DFT results

Within LAK, Ga2Al3PSb4 (C2) is found to have a hole conductivity effective mass (directional harmonic mean) of 0.184 m₀.
ZrS2Br2 (C2/m) was studied in r²SCAN+D3(BJ), where its hole conductivity effective mass (directional harmonic mean) equals 2.505 m₀.
Within mBEEF, As1 Sb1 Sr3 (Pmmn) is found to have a hole conductivity effective mass (directional harmonic mean) of 0.972 m₀.
Within GGA-PBEsol, BaAl2Ga2O7 (P63/m) is found to have a hole conductivity effective mass (directional harmonic mean) of 2.231 m₀, a Hill shear modulus of 74.10 GPa, a polycrystalline Young's modulus (Hill) of 191.3 GPa, an elastic stiffness constant C11 of 249.2 GPa, an elastic stiffness constant C12 of 120.5 GPa and an elastic stiffness constant C13 of 84.05 GPa.
Within GGA-PBEsol, Ba2Sr2S3O (I4/mmm) (remark: doubtful: two programs disagree under PBEsol) is found to have a hole conductivity effective mass (directional harmonic mean) of 1.188 m₀.
Ca1 Mg1 O16 P4 Sn2 (C2/m) was studied in PBEsol+D3(BJ) (remark: doubtful), where its hole conductivity effective mass (directional harmonic mean) equals 2.118 m₀.
Within r²SCAN+rVV10, Cl4 Cr1 I2 V1 (C2/m) (remark: not the ground state; doubtful) is found to have a hole conductivity effective mass (directional harmonic mean) of 4.028 m₀.
In2 Nb1 O8 V1 (I4̄) was studied in BEEF-vdW, where its hole conductivity effective mass (directional harmonic mean) equals 2.214 m₀ and its maximum phonon frequency at Γ (simulation cell) equals 774.0 cm^-1.
Within DFT-LDA, Cs2SnZn2Te4 (C2/m) is found to have a hole conductivity effective mass (directional harmonic mean) of 0.774 m₀.
Within vdW-DF3-opt2, an isolated sheet of S2 Sb2 Te1 (R3m) (1 layer) is found to have a hole conductivity effective mass (directional harmonic mean) of 0.530 m₀.
Within HSE06 hybrid DFT, ordered Cd₁.₅Hg₂.₅BeSTe₄ (Pm) is found to have a hole conductivity effective mass (directional harmonic mean) of 0.168 m₀ and a mixing energy relative to Cd₄BeSTe₄ and Hg₄BeSTe₄ in the R3m structure of -5.539 meV/atom.
Ag2 Cu1 Li1 Se4 Zr1 (P4̄2m) was studied in r2SCAN meta-GGA, where its hole conductivity effective mass (directional harmonic mean) equals 0.808 m₀.
Within WC, Ag1 Au3 Cs6 I2 (C2) is found to have a hole conductivity effective mass (directional harmonic mean) of 2.526 m₀.
Ca6 Hf1 O8 (Fm3̄m) was studied in mBJ, where its hole conductivity effective mass (directional harmonic mean) equals 1.957 m₀.
Within r²SCAN+D3(BJ), a sheet of InGaSe2 (C2/m) (1 layer) is found to have a hole conductivity effective mass (directional harmonic mean) of 2.891 m₀.
Be1 Cu2 Ge1 S4 (C2) was studied in MS2, where its hole conductivity effective mass (directional harmonic mean) equals 0.562 m₀.
Within r²SCAN+D3(BJ), Cu4Al2InGaO8 (C2/m) is found to have a hole conductivity effective mass (directional harmonic mean) of 1.098 m₀.
Cs4Rb4ZnHgBi4 (C2/m) was studied in r²SCAN+SOC, where its hole conductivity effective mass (directional harmonic mean) equals 1.341 m₀ and its mixing energy relative to Cs₂Rb₂HgBi₂ and Cs₂Rb₂ZnBi₂ in the R3̄m structure equals 0.488 meV/atom.
Ca1 Ni2 Sb2 Zr1 (R3m) was studied in r2SCAN meta-GGA (remark: doubtful: the gap is so narrow that the bands may be inverted), where its hole conductivity effective mass (directional harmonic mean) equals 0.437 m₀.
Within rev-vdW-DF2, Ga6 S1 Se3 Te2 (Cm) is found to have a hole conductivity effective mass (directional harmonic mean) of 0.412 m₀.
ordered RbI₀.₂₅Cl₁.₇₅ (Amm2) was studied in DFT-LDA (remark: doubtful), where its hole conductivity effective mass (directional harmonic mean) equals 1.158 m₀.
Within GGA-PBEsol, Cs3 Ga1 O6 Tl2 (C2/m) (remark: doubtful) is found to have a hole conductivity effective mass (directional harmonic mean) of 1.493 m₀.
Pd2SiGeSe6 (Cm) was studied in r²SCAN+rVV10, where its hole conductivity effective mass (directional harmonic mean) equals 1.221 m₀, its median optical transition energy equals 3.774 eV and its mixing energy relative to PdGeSe₃ and PdSiSe₃ in the C2/m structure equals 0.797 meV/atom.
Within r²SCAN+D3(BJ)-ATM, As3 B5 P1 Sb1 (R3m) is found to have a hole conductivity effective mass (directional harmonic mean) of 0.276 m₀.
Mo3 S3 Se1 Te2 (Cm) was studied in r²SCAN+rVV10, where its hole conductivity effective mass (directional harmonic mean) equals 1.051 m₀.
rhombohedral KNbO3 (R3m) was studied in GGA-PBEsol (remark: doubtful), where its hole conductivity effective mass (directional harmonic mean) equals 1.665 m₀.
K3 Nb1 O2 S2 (Fmm2) was studied in r2SCAN meta-GGA, where its hole conductivity effective mass (directional harmonic mean) equals 1.864 m₀, its Hill shear modulus equals 8.78 GPa, its polycrystalline Young's modulus (Hill) equals 22.29 GPa, its Poisson's ratio (Voigt–Reuss–Hill average) equals 0.270, its polycrystalline longitudinal sound velocity equals 3.430 km/s and its transverse wave speed c_T in a polycrystalline solid equals 1.926 km/s.
Within r2SCAN meta-GGA, Mg3SnSTe2Se (Cm) is found to have a hole conductivity effective mass (directional harmonic mean) of 0.410 m₀, a median optical transition energy of 4.104 eV and a mixing energy relative to Mg₃SnSSe₃ and Mg₃SnSTe₃ in the Cm structure of 16.40 meV/atom.
Within rVV10, an isolated sheet of O1 Te1 Zr1 (P4/nmm) (1 layer) is found to have a hole conductivity effective mass (directional harmonic mean) of 0.335 m₀.
Al1 Cu1 S1 Se1 (Cc) was studied in HSE06 hybrid DFT, where its hole conductivity effective mass (directional harmonic mean) equals 0.529 m₀.
An isolated sheet of Bi2 Te3 (Pnma) (2 layers) was studied in DFT-LDA, where its hole conductivity effective mass (directional harmonic mean) equals 0.612 m₀.
Within DFT-LDA, VSe2H (R3m) is found to have a hole conductivity effective mass (directional harmonic mean) of 2.887 m₀.